DFT results

With DFT-PBE, we obtain for the MgSn2O3 (010) surface in P21/m (8.0 Å thick layer) a γ_surf of 0.57 J/m2.

Calculations on Al6NP2As3 in Cm with PET-MAD-S 1.6 (machine-learned potential) yield a bulk elastic modulus of 82 GPa.

With MACE-MPA-0 (machine-learned potential), we obtain for the VNbSe4 (100) surface in Cmmm (8.7 Å thick layer) a γ_surf of 0.18 J/m2.

With CHGNet 0.3.0 (machine-learned potential), we obtain for Ga4SbAs3 in P-43m a cell volume per atom of 25.3 Å3/atom.

Calculations on neutral Hf_V in HfVH4 in R-3m (cell size N_atoms = 24) with DFT (LDA) yield an average DOS within approximately ±0.4 eV of the Fermi level of 0.465 states/eV per atom, a net μ_spin per cell of 0.001 Bohr magnetons and a largest local magnetic moment (spin contribution) of 0.000 Bohr magnetons.

With DFT-PBEsol, we obtain for D022 VAl3 a cell volume per atom of 14.5 Å3/atom.

Calculations on the (100) surface of WTiO4 in I-4m2 (5.9 Å film) with PBEsol+U (remark: doubtful: it includes the strain energy of another functional's geometry) yield a γ_surf of 1.51 J/m2.

Calculations on Na2BiSbSe4 in Imma with MACE-MPA-0 (machine-learned potential) yield a Voigt–Reuss–Hill shear modulus of 18.92 GPa, an isotropic Young's modulus in the Voigt–Reuss–Hill (VRH) scheme of 48.00 GPa, a maximum phonon frequency at Γ (simulation cell) of 180.8 1/cm and a ΔH_mix relative to NaBiSe2 (Fd-3m) and NaSbSe2 (Fd-3m) of -2.007 meV atom⁻¹.

With DFT-PBEsol, we obtain for the (010) surface of CoNiB2 in Amm2 (5.7 Å film) a γ_surf of 3.17 J/m2.

Calculations on a (110) thin film of In (thickness of about 13 Å, with substitution of the outermost In by Ta) with DFT-PBEsol yield an average DOS within approximately ±0.2 eV of the Fermi level of 1.697 states/eV per atom.

With MACE-MPA-0+D3(BJ) (machine-learned potential), we obtain for BaSrZrTiO6 in F-43m a bulk elastic modulus of 164 GPa.

Calculations on TiSn2SiO8 in C2/m with DFT-r2SCAN (remark: doubtful) yield a CBM effective mass of 1.90 mₑ.